DFT results

Q: What does r2SCAN give for ZrIr$_3$Pt$_2$Al$_2$ in P4/mmm?
A: The theoretical bandgap energy is 0.00 eV.

Q: What does HSE06+D3 give for Hg2SO4 in P2/c?
A: The net magnetization is 0.00 μ_B/atom.

Task: estimate the PBE result for Nb$_2$CN in R$\bar{3}$m.
Answer: atomic volume 11.1 Å^3/atom

Task: estimate the r2SCAN result for LuFeCoGe$_2$ in I$\bar{4}$m2.
Answer: maximum atomic magnetic moment μ$_{max}$ 2.80 μB, saturation magnetization 0.63 T, magnitude of the spin polarisation P at the Fermi energy 28 % and energy change from FM to the most stable non-FM ordering 5.8 meV per magnetic atom

Task: estimate the HSE06 result for BaSbSe$_2$F in P$\bar{1}$.
Answer: theoretical bandgap energy 1.88 eV

Q: What does r2SCAN+rVV10 give for spinel MgSc$_2$Se$_4$ in Fd$\bar{3}$m?
A: The net magnetization is 0.00 μ_B/atom.

Q: What does r2SCAN+D4 give for LaSBr in P2$_1$/c?
A: The atomic volume is 29.7 Å^3/atom.

Q: What does VASP (PBE, rigid bands) give for F|Si3|H at −1% strain with 15×10¹² holes per cm²?
A: The Stark-induced change in the band gap is 31 meV and the capacitance-equivalent thickness (CET) is 1.86 nm.